{"compound": "ZnAg3", "space_group": "P63/mmc", "system": "(0001) surface, 9.3 Å film", "method": "r2SCAN meta-GGA", "remark": "doubtful", "DOS within ~0.2 eV of E_F [states/eV per atom]": 0.314}
{"compound": "VTiNbTaO8", "space_group": "No. 8", "method": "DFT (PBEsol)", "formation energy [eV atom⁻¹]": -2.9}
{"compound": "rock-salt indium(II) telluride", "system": "neutral nitrogen interstitial defect (N_i), Te-rich environment, 32 atoms per supercell", "method": "DFT (PBEsol)", "formation energy [eV]": 1.9}
{"compound": "CdSiNSb", "space_group": "No. 156", "system": "(11-20) face, 7.8 Å thick", "method": "DFT-LDA", "remark": "doubtful: it includes the strain energy of another functional's geometry", "surface energy σ [J/m²]": 0.5}